Simulation summary

crystal & symmetry & system & theory & result \\
\hline
monoclinic NbTeS & #10 & - & RPA@r²SCAN & enthalpy of mixing ΔH$_{mix}$ from the P$\bar{3}$m1 end members NbTe$_2$ and NbS$_2$ -4.045 meV/atom \\
tetragonal Ni$_2$IrY$_3$ & #123 & - & MACE-MPA-0 (machine-learned potential) & heat of formation -0.5 eV/atom \\
orthorhombic ordered Sn$_{0.5}$Si$_{0.125}$Ge$_{0.375}$ & #25 & - & DFT (PBEsol) & density of states N(E) averaged over approximately E$_F$ ± 0.2 eV 0.131 states/eV per atom \\
trigonal Mo$_3$TiSi$_2$C$_6$ & #156 & +0.75% [0001] uniaxial strain & HISS+SOC & density of states N(E) averaged over approximately E$_F$ ± 0.4 eV 0.277 states/eV per atom; energy difference ΔE with respect to the unstrained lattice 0.802 meV/atom; σ (uniaxial, tension positive) 2.691 GPa \\
orthorhombic PbNa$_2$I$_4$ & #65 & (001) biaxial strain, ε$_∥$ = +2.4%, ε$_⊥$ = 0 & DFT (PBEsol) & calculated minimum direct band gap 3.008 eV \\
monoclinic Ir$_3$Fe & #10 & - & SevenNet-l3i5 (machine-learned potential) & volume per atom 14 A^3/atom \\
tetragonal MoZrSi$_6$ & #123 & - & hybrid DFT (HSE06) & density of states N(E) averaged over approximately E$_F$ ± 0.2 eV 0.518 states/eV per atom; spin polarisation in the vicinity of the Fermi level -1.56 %; maximum local spin moment 0.587 Bohr magnetons \\
Ti6W3Ni2Pd & Immm & - & hybrid DFT (HSE06) & calculated band gap 0.0 eV \\